First-principles data

Formula	Symmetry	System	Functional	Remark	Result
D019 MoCo3	P63/mmc	-1% uniaxial strain along [1-100]	r2SCAN	-	electronic DOS in a window of about ±0.2 eV centered on the Fermi energy 0.673 states/eV per atom; spin polarization near the Fermi level 21.24 %; largest single-site spin moment (m$_{max}$) 0.724 μ_B
hcp Rh	P63/mmc	-	PBEsol	doubtful	average Fermi velocity 3.834 10⁵ m/s
NiCu	P3m1	at p = 2 GPa	LDA	-	volume per atom 10 Å3/atom
Sc$_2$TiCu	P4/mmm	-1.5% strain applied along the [001] axis	PET-MAD-S 1.6 (machine-learned potential)	-	volume per atom 19 Å3/atom
Ge$_3$As$_2$Sb	C2/m	biaxially strained by +3% in the (001) plane, cell otherwise fixed	HSE06+D3	-	calculated direct gap E$_g$,dir 0.667 eV; strain-induced change in total energy 13.39 meV atom⁻¹; mean in-plane stress σ$_∥$ (positive = tensile) 2.699 GPa
AgAlSnSe$_4$	I$\bar{4}$	-	HSE06	-	cell length a 6.014 angstrom; unit-cell parameter c 10.72 angstrom; theoretical density 4.879 g/cm3; average nearest-neighbor distance 2.461 angstrom
In$_3$PAs$_2$	Pm	ordered, space group Pm, 50% unlike pairs	r2SCAN	-	energy per atom referenced to the Pm-ordered phase with 44% unlike pairs 0.719 meV atom⁻¹
InAlO$_3$	R3c	biaxially strained by -1.5% in the (0001) plane, cell otherwise fixed	r2SCAN	without LO-TO splitting	top zone-centre optical mode 731 cm^-1